Calculated properties

According to r²SCAN, SnGeSTe (space group Cm) has a hole mass (harmonic mean over directions) of 0.140 m_e.

According to GGA-PBEsol, VTaP2O10 (space group No. 8) (remark: doubtful) has a hole mass (harmonic mean over directions) of 2.166 m_e.

At the GGA-PBEsol level, the yttrium indium aluminum oxide YInAl2O6 (space group No. 146) shows a hole mass (harmonic mean over directions) of 1.561 m_e.

At the r²SCAN level, ZrHfScY3O10 (space group No. 8) shows a hole mass (harmonic mean over directions) of 1.811 m_e and an energy of mixing from Y4HfZrO10 and Sc4HfZrO10 in the Amm2 structure of 14.90 meV/atom.

According to PBE+D3(BJ), the gallium indium oxide GaIn3O6 (space group No. 8) (remark: doubtful) has a hole mass (harmonic mean over directions) of 2.627 m_e.

At the WC level, the barium strontium fluoride BaSrF4 (space group No. 166) (remark: doubtful) shows a hole mass (harmonic mean over directions) of 4.230 m_e.

According to GGA-PBE, WMoO4 (space group Cm) has a hole mass (harmonic mean over directions) of 0.479 m_e.

According to r²SCAN, a sheet of orthorhombic GeS (space group Pnma) (4 layers) has a hole mass (harmonic mean over directions) of 0.417 m_e.

At the optB86b-vdW level, a 2D form of MoSeS (space group No. 12) (2 layers thick) shows a hole mass (harmonic mean over directions) of 1.215 m_e.

According to r²SCAN, NbTaLiKO6 (space group No. 5) (remark: doubtful) has a hole mass (harmonic mean over directions) of 1.709 m_e.

At the AM05 level, Zn5S4Te (space group No. 119) (remark: doubtful: the pseudopotential, basis or grid may have caused an error) shows a hole mass (harmonic mean over directions) of 0.427 m_e.

At the r²SCAN level, the sodium cobalt tin oxide Na2CoSnO4 (space group No. 12) (remark: doubtful) shows a hole mass (harmonic mean over directions) of 5.854 m_e.